Computed values

excess hydrogen atom in a-Ru37Ta37N26, one cell, highest-energy saddle of the lowest-barrier percolating path, nearby atoms: Ru 1.68 Å, Ru 1.71 Å, Ta 1.92 Å, ZPE omitted
functional: PBEsol on rescaled r2SCAN geometries
remark: not checked against measurements; for H in metallic glasses such barriers are mostly above the measured ones; a learned potential made the glass
activation energy of permeability (per atom, from H2 gas): 0.31 eV
diffusion energy barrier: 0.84 eV